DFT results

indium gallium oxide (amorphous, 1 In per 5 Ga), In atom (neighbours O at 2.06, 2.08, 2.18, 2.18 and 2.23 Å; nearest metal Ga at 3.12 Å; 1.93 Å from the defect) at an O vacancy (charge +2; the missing O was bonded to 1 In and 2 Ga; nearest metals In at 1.9 Å, Ga at 2.0 Å, Ga at 2.6 Å, Ga at 2.7 Å and In at 3.3 Å); r2SCAN meta-GGA (remark: not checked against measurements; a learned potential made the glass; includes a lasting rearrangement of the glass; without the cell's charged background, about 0.2 eV higher per unit of positive charge; with the core hole its sign may differ); initial-state In 1s binding-energy shift (relative to its element's mean in the defect-free film) 0.28 eV; initial-state In 1s binding-energy shift (relative to the same atom without the defect) 0.66 eV
a-InGaZnO (In:Ga:Zn = 2:3:1), In atom (bonded to 6 O; 2.76 Å from the defect) at interstitial H (charge +1; as a hydroxyl; nearest metals Ga at 2.4 Å, Ga at 2.5 Å, Ga at 2.6 Å, In at 2.8 Å and Zn at 2.8 Å); r2SCAN meta-GGA (remark: not checked against measurements; a learned potential made the glass; without the cell's charged background, about 0.2 eV higher per unit of positive charge; with the core hole its sign may differ); initial-state In 1s binding-energy shift (relative to its element's mean in the defect-free film) 0.06 eV; initial-state In 1s binding-energy shift (relative to the same atom without the defect) 0.08 eV
amorphous In-Zn oxide (In:Zn = 2:1), In atom (bonded to 4 O; to 5 O without the defect; 2.83 Å from the defect) at an O vacancy (charge +2; the missing O was bonded to 2 In and 1 Zn; nearest metals In at 2.4 Å, Zn at 2.6 Å, In at 2.8 Å, In at 3.0 Å and In at 3.1 Å); r2SCAN meta-GGA (remark: not checked against measurements; a learned potential made the glass; without the cell's charged background, about 0.2 eV higher per unit of positive charge; with the core hole its sign may differ); initial-state In 1s binding-energy shift (relative to its element's mean in the defect-free film) 0.25 eV; initial-state In 1s binding-energy shift (relative to the same atom without the defect) 0.24 eV
a-InGaZnO (In:Ga:Zn = 4:1:1), In atom (with a share of the trapped electrons; neighbours O at 2.07, 2.22, 2.26 and 2.28 Å; nearest metal In at 2.83 Å; 1.9 Å from the defect) at an O vacancy holding one H (charge -1; as H on metal; the missing O was bonded to 3 In and 1 Zn; nearest metals In at 1.9 Å, Zn at 2.2 Å, In at 2.3 Å, In at 2.5 Å and Ga at 3.2 Å); r2SCAN meta-GGA (remark: not checked against measurements; a learned potential made the glass; it may ionize in a larger cell; metals trap two of the electrons, and in HSE06 such forms are almost never as stable as charge +1; without the cell's charged background, about 0.2 eV higher per unit of positive charge; with the core hole its sign may differ); initial-state In 1s binding-energy shift (relative to its element's mean in the defect-free film) -0.09 eV; initial-state In 1s binding-energy shift (relative to the same atom without the defect) 0.36 eV
amorphous In-Ga-Zn oxide (In:Ga:Zn = 10:1:1), In atom (bonded to 5 O; 3.45 Å from the defect) at an O vacancy (charge +2; the missing O was bonded to 2 In and 1 Ga; nearest metals Ga at 2.1 Å, In at 2.4 Å, In at 2.4 Å, Zn at 2.9 Å and In at 3.5 Å); r2SCAN meta-GGA (remark: not checked against measurements; a learned potential made the glass; without the cell's charged background, about 0.2 eV higher per unit of positive charge; with the core hole its sign may differ); initial-state In 1s binding-energy shift (relative to its element's mean in the defect-free film) -0.33 eV; initial-state In 1s binding-energy shift (relative to the same atom without the defect) -0.10 eV
amorphous In$_{2}$O$_{3}$, In atom (bonded to 6 O; 3.30 Å from the defect) at an O vacancy holding one H (charge +1; as H on metal; the missing O was bonded to 4 In; nearest metals In at 2.3 Å, In at 2.4 Å, In at 2.5 Å, In at 2.5 Å and In at 3.0 Å); r2SCAN meta-GGA (remark: not checked against measurements; a learned potential made the glass; without the cell's charged background, about 0.2 eV higher per unit of positive charge; with the core hole its sign may differ); initial-state In 1s binding-energy shift (relative to its element's mean in the defect-free film) 0.02 eV; initial-state In 1s binding-energy shift (relative to the same atom without the defect) -0.10 eV
amorphous InGaZnO4 of low density (4.75 g/cm³), In atom (bonded to 5 O; 3.28 Å from the defect) at an O vacancy holding one H (charge -1; as H on metal; the missing O was bonded to 3 In; nearest metals In at 1.7 Å, In at 1.7 Å, In at 2.2 Å, Zn at 3.1 Å and Zn at 3.3 Å); r2SCAN meta-GGA (remark: not checked against measurements; a learned potential made the glass; it may ionize in a larger cell; metals trap two of the electrons, and in HSE06 such forms are almost never as stable as charge +1; without the cell's charged background, about 0.2 eV higher per unit of positive charge; with the core hole its sign may differ); initial-state In 1s binding-energy shift (relative to its element's mean in the defect-free film) -0.03 eV; initial-state In 1s binding-energy shift (relative to the same atom without the defect) -0.26 eV
amorphous In-Ga-Zn oxide (In:Ga:Zn = 3:1:1), In atom (with a share of the trapped electrons; neighbours O at 2.13, 2.13 and 2.18 Å; nearest metal Ga at 2.60 Å; 2.73 Å from the defect) at interstitial H (charge -1; as a hydroxyl; nearest metals In at 2.7 Å, In at 2.7 Å, In at 2.7 Å, In at 2.8 Å and Ga at 3.1 Å); r2SCAN meta-GGA (remark: not checked against measurements; a learned potential made the glass; metals trap two of the electrons, and in HSE06 such forms are almost never as stable as charge +1; includes a lasting rearrangement of the glass; without the cell's charged background, about 0.2 eV higher per unit of positive charge; with the core hole its sign may differ); initial-state In 1s binding-energy shift (relative to its element's mean in the defect-free film) 0.56 eV; initial-state In 1s binding-energy shift (relative to the same atom without the defect) 0.57 eV
a-InGaZnO (In:Ga:Zn = 2:1:2), In atom (bonded to 5 O; to 6 O without the defect; 2.71 Å from the defect) at an O vacancy (charge +2; the missing O was bonded to 2 In, 1 Ga and 1 Zn; nearest metals Ga at 2.1 Å, Zn at 2.4 Å, In at 2.4 Å, In at 2.7 Å and Ga at 3.0 Å); r2SCAN meta-GGA (remark: not checked against measurements; a learned potential made the glass; includes a lasting rearrangement of the glass; without the cell's charged background, about 0.2 eV higher per unit of positive charge; with the core hole its sign may differ); initial-state In 1s binding-energy shift (relative to its element's mean in the defect-free film) 0.52 eV; initial-state In 1s binding-energy shift (relative to the same atom without the defect) 0.04 eV
a-InGaZnO (In:Ga:Zn = 3:2:1), In atom (bonded to 5 O; 2.53 Å from the defect) at interstitial H (charge +1; as a hydroxyl; nearest metals Ga at 2.4 Å, In at 2.5 Å, In at 2.8 Å, In at 2.9 Å and In at 3.0 Å); r2SCAN meta-GGA (remark: not checked against measurements; a learned potential made the glass; without the cell's charged background, about 0.2 eV higher per unit of positive charge; with the core hole its sign may differ); initial-state In 1s binding-energy shift (relative to its element's mean in the defect-free film) 0.35 eV; initial-state In 1s binding-energy shift (relative to the same atom without the defect) 0.46 eV
indium gallium oxide (amorphous, 1 In per 2 Ga), In atom (bonded to 5 O and 1 H; to 5 O without the defect; 1.91 Å from the defect) at interstitial H (charge -1; as H on metal; nearest metals Ga at 1.7 Å, In at 1.9 Å, Ga at 3.1 Å, Ga at 3.2 Å and In at 3.2 Å); r2SCAN meta-GGA (remark: not checked against measurements; a learned potential made the glass; usually not the lowest form at this charge; includes a lasting rearrangement of the glass; without the cell's charged background, about 0.2 eV higher per unit of positive charge; with the core hole its sign may differ); initial-state In 1s binding-energy shift (relative to its element's mean in the defect-free film) -0.36 eV; initial-state In 1s binding-energy shift (relative to the same atom without the defect) -0.24 eV
indium zinc oxide (amorphous, 1 In per 3 Zn), In atom (bonded to 4 O; to 5 O without the defect; 2.23 Å from the defect) at an O vacancy (charge 0; the missing O was bonded to 2 In and 2 Zn; nearest metals Zn at 1.8 Å, In at 2.2 Å, In at 2.2 Å, Zn at 2.4 Å and Zn at 3.1 Å); r2SCAN meta-GGA (remark: not checked against measurements; a learned potential made the glass; it may ionize in a larger cell; with the core hole its sign may differ); initial-state In 1s binding-energy shift (relative to its element's mean in the defect-free film) 0.34 eV; initial-state In 1s binding-energy shift (relative to the same atom without the defect) 0.25 eV
a-InGaZnO (In:Ga:Zn = 5:1:6), In atom (bonded to 5 O; 3.53 Å from the defect) at an O vacancy with one H 3.7 Å away (charge -1; as H on metal; the missing O was bonded to 2 In and 2 Zn; the metals nearest to the vacant site are Zn at 1.8 Å, In at 2.0 Å, Zn at 2.3 Å, In at 2.7 Å and In at 3.4 Å); r2SCAN meta-GGA (remark: not checked against measurements; a learned potential made the glass; it may ionize in a larger cell; metals trap two of the electrons, and in HSE06 such forms are almost never as stable as charge +1; without the cell's charged background, about 0.2 eV higher per unit of positive charge; with the core hole its sign may differ); initial-state In 1s binding-energy shift (relative to its element's mean in the defect-free film) 0.12 eV; initial-state In 1s binding-energy shift (relative to the same atom without the defect) 0.15 eV
a-InGaZnO (In:Ga:Zn = 1:2:1), In atom (bonded to 5 O; 3.62 Å from the defect) at an O vacancy (charge +2; the missing O was bonded to 2 Ga and 2 Zn; nearest metals Ga at 2.1 Å, Zn at 2.2 Å, Zn at 2.5 Å, Ga at 2.6 Å and Ga at 3.4 Å); r2SCAN meta-GGA (remark: not checked against measurements; a learned potential made the glass; without the cell's charged background, about 0.2 eV higher per unit of positive charge; with the core hole its sign may differ); initial-state In 1s binding-energy shift (relative to its element's mean in the defect-free film) 0.46 eV; initial-state In 1s binding-energy shift (relative to the same atom without the defect) 0.06 eV
indium zinc oxide (amorphous, 1 In per 1 Zn), In atom (bonded to 5 O; 2.57 Å from the defect) at interstitial H (charge +1; as a hydroxyl; nearest metals In at 2.6 Å, In at 2.7 Å, In at 2.8 Å, Zn at 3.0 Å and In at 3.1 Å); r2SCAN meta-GGA (remark: not checked against measurements; a learned potential made the glass; without the cell's charged background, about 0.2 eV higher per unit of positive charge; with the core hole its sign may differ); initial-state In 1s binding-energy shift (relative to its element's mean in the defect-free film) 0.60 eV; initial-state In 1s binding-energy shift (relative to the same atom without the defect) 0.16 eV
amorphous In-Zn oxide (In:Zn = 5:1), In atom (bonded to 5 O; to 6 O without the defect; 3.55 Å from the defect) at an O vacancy (charge +2; the missing O was bonded to 3 In and 1 Zn; nearest metals In at 2.2 Å, In at 2.3 Å, Zn at 2.7 Å, In at 2.7 Å and In at 3.4 Å); r2SCAN meta-GGA (remark: not checked against measurements; a learned potential made the glass; without the cell's charged background, about 0.2 eV higher per unit of positive charge; with the core hole its sign may differ); initial-state In 1s binding-energy shift (relative to its element's mean in the defect-free film) 0.42 eV; initial-state In 1s binding-energy shift (relative to the same atom without the defect) -0.04 eV
amorphous In-Ga oxide (In:Ga = 3:1), In atom (neighbours O at 2.07, 2.11, 2.14 and 2.34 Å; H at 1.73 Å; nearest metal In at 3.45 Å; 1.73 Å from the defect) at interstitial H (charge -1; as H on metal; nearest metals In at 1.7 Å, In at 2.0 Å, In at 3.0 Å, In at 3.3 Å and In at 3.4 Å); r2SCAN meta-GGA (remark: not checked against measurements; a learned potential made the glass; usually not the lowest form at this charge; without the cell's charged background, about 0.2 eV higher per unit of positive charge; with the core hole its sign may differ); initial-state In 1s binding-energy shift (relative to its element's mean in the defect-free film) -0.01 eV; initial-state In 1s binding-energy shift (relative to the same atom without the defect) -0.53 eV
a-InGaZnO (In:Ga:Zn = 2:1:1), In atom (with a share of the trapped electrons; neighbours O at 2.17, 2.18, 2.20, 2.37 and 2.37 Å; nearest metal In at 2.86 Å; 2.74 Å from the defect) at interstitial H (charge -1; as a hydroxyl; nearest metals Zn at 2.6 Å, Ga at 2.7 Å, In at 2.7 Å, In at 2.7 Å and Zn at 3.1 Å); r2SCAN meta-GGA (remark: not checked against measurements; a learned potential made the glass; it may ionize in a larger cell; metals trap two of the electrons, and in HSE06 such forms are almost never as stable as charge +1; without the cell's charged background, about 0.2 eV higher per unit of positive charge; with the core hole its sign may differ); initial-state In 1s binding-energy shift (relative to its element's mean in the defect-free film) 0.32 eV; initial-state In 1s binding-energy shift (relative to the same atom without the defect) 0.28 eV
indium gallium oxide (amorphous, 2 In per 1 Ga), In atom (bonded to 6 O; to 5 O without the defect; 2.75 Å from the defect) at interstitial H (charge -1; as a hydroxyl; nearest metals In at 2.5 Å, In at 2.7 Å, In at 2.7 Å, In at 2.7 Å and In at 2.8 Å); r2SCAN meta-GGA (remark: not checked against measurements; a learned potential made the glass; metals trap two of the electrons, and in HSE06 such forms are almost never as stable as charge +1; includes a lasting rearrangement of the glass; without the cell's charged background, about 0.2 eV higher per unit of positive charge; with the core hole its sign may differ); initial-state In 1s binding-energy shift (relative to its element's mean in the defect-free film) -0.09 eV; initial-state In 1s binding-energy shift (relative to the same atom without the defect) 0.04 eV
a-InGaZnO (In:Ga:Zn = 1:1:2), In atom (with a share of the trapped electrons; neighbours O at 2.14, 2.20 and 2.21 Å; nearest metal Zn at 2.57 Å; 1.72 Å from the defect) at an O vacancy holding one H (charge -1; as H on metal; the missing O was bonded to 1 In, 1 Ga and 2 Zn; nearest metals In at 1.7 Å, Zn at 2.1 Å, Zn at 2.2 Å, Ga at 2.6 Å and Ga at 3.5 Å); r2SCAN meta-GGA (remark: not checked against measurements; a learned potential made the glass; metals trap two of the electrons, and in HSE06 such forms are almost never as stable as charge +1; without the cell's charged background, about 0.2 eV higher per unit of positive charge; with the core hole its sign may differ); initial-state In 1s binding-energy shift (relative to its element's mean in the defect-free film) 0.31 eV; initial-state In 1s binding-energy shift (relative to the same atom without the defect) -0.16 eV
a-InGaZnO (In:Ga:Zn = 1:3:2), In atom (bonded to 6 O; 3.52 Å from the defect) at interstitial H (charge +1; as a hydroxyl; nearest metals Ga at 2.5 Å, Ga at 2.5 Å, Ga at 3.3 Å, Zn at 3.4 Å and Ga at 3.5 Å); r2SCAN meta-GGA (remark: not checked against measurements; a learned potential made the glass; without the cell's charged background, about 0.2 eV higher per unit of positive charge; with the core hole its sign may differ); initial-state In 1s binding-energy shift (relative to its element's mean in the defect-free film) 0.08 eV; initial-state In 1s binding-energy shift (relative to the same atom without the defect) -0.06 eV
amorphous In-Ga oxide (In:Ga = 1:1), In atom (with a share of the trapped electrons; neighbours O at 2.11, 2.19 and 2.24 Å; nearest metal Ga at 2.62 Å; 1.77 Å from the defect) at an O vacancy holding one H (charge -1; as H on metal; the missing O was bonded to 2 In and 1 Ga; nearest metals Ga at 1.5 Å, In at 1.8 Å, In at 2.3 Å, Ga at 3.0 Å and Ga at 3.3 Å); r2SCAN meta-GGA (remark: not checked against measurements; a learned potential made the glass; it may ionize in a larger cell; metals trap two of the electrons, and in HSE06 such forms are almost never as stable as charge +1; without the cell's charged background, about 0.2 eV higher per unit of positive charge; with the core hole its sign may differ); initial-state In 1s binding-energy shift (relative to its element's mean in the defect-free film) 0.20 eV; initial-state In 1s binding-energy shift (relative to the same atom without the defect) 0.34 eV
a-InGaZnO (In:Ga:Zn = 2:1:3), In atom (bonded to 7 O; to 6 O without the defect; 3.88 Å from the defect) at an O vacancy (charge +2; the missing O was bonded to 3 In and 1 Zn; nearest metals In at 2.1 Å, In at 2.4 Å, In at 2.7 Å, Zn at 2.8 Å and Zn at 3.4 Å); r2SCAN meta-GGA (remark: not checked against measurements; a learned potential made the glass; includes a lasting rearrangement of the glass; without the cell's charged background, about 0.2 eV higher per unit of positive charge; with the core hole its sign may differ); initial-state In 1s binding-energy shift (relative to its element's mean in the defect-free film) -0.11 eV; initial-state In 1s binding-energy shift (relative to the same atom without the defect) 0.12 eV
amorphous In-Zn oxide (In:Zn = 1:2), In atom (bonded to 5 O; 3.36 Å from the defect) at an O vacancy (charge +2; the missing O was bonded to 2 In and 2 Zn; nearest metals Zn at 2.2 Å, In at 2.5 Å, In at 2.6 Å, Zn at 2.7 Å and Zn at 3.1 Å); r2SCAN meta-GGA (remark: not checked against measurements; a learned potential made the glass; without the cell's charged background, about 0.2 eV higher per unit of positive charge; with the core hole its sign may differ); initial-state In 1s binding-energy shift (relative to its element's mean in the defect-free film) 0.34 eV; initial-state In 1s binding-energy shift (relative to the same atom without the defect) 0.08 eV